First-principles data

Within ωB97M-V/SMD//B3LYP-D4 with no outer waters, aqueous [Fe(NH3)5(H2O)]²⁺ (octahedral, quintet) is found to have a lowest Wiberg bond order from Fe to ammonia of 0.18, a highest Wiberg bond order from Fe to ammonia of 0.19 and a Fe–O(H2O) WBI of 0.11.